Simulation summary

| crystal | case | theory | remark | absolute IR intensity A per cell (E-field perpendicular to the surface) [km/mol] |
|---|---|---|---|---|
| amorphous SiO2 surface with 4.1 OH groups per nm² | band of the Si-O stretch of OH bonded to Si (mixed with the motion of the slab's own bonds; one mode per cell) at the reacting site after the step O-H* + SiMe3Cl → O-SiMe2Cl* + CH4, 1.5 nm² supercell | rev-vdW-DF2 | not checked against measurements; one small patch, and a learned potential made the glass; the product may have lower forms; less sure, as it couples to atoms that were held | 41 |
| (NH2 + H)/Si(100)-(2×1) with one pair on every dimer and all pairs oriented alike along the row | band of the Si-H stretch of SiH bonded to three Si (one mode per cell) at the reacting site before the step N-H* + SiMe3(NMe2) → N-SiMe3* + HNMe2, 1.2 nm² supercell | r2SCAN+rVV10 | not checked against measurements; this method's intensities are noisy on Si and Ge, and weak ones by twofold or more | 23 |